Simulation summary

According to DFT (r2SCAN), an isolated Ta impurity in orthorhombic Y₃Ge₅ has an E_sol(Ta) of 0.96 eV, a Ta dissolution enthalpy under solute-saturated conditions of 1.70 eV and a V(cell with one Ta solute) − V(pristine cell) of -14.3 Å3.